Simulation summary

With PBEsol at r2SCAN's lattice, we obtain for a C substitutional on O neighboring the O vacancy (CO–VO) in β-Ga2O3 (space group C2/m) (charge +2, at a 3-fold site of O and a 4-fold site of O, C1 symmetry) (remark: the structure may be metastable in r2SCAN) a C–O bond length at the defect of 1.539 Å.
With RPBE at r2SCAN's lattice, we obtain for a C substitutional on O neighboring a S substitutional on O (CO–SO) in m-HfO2 (charge +2, at a 3-fold site of O, C1 symmetry) (remark: the structure may be metastable in r2SCAN) a C–O bond length at the defect of 1.529 Å.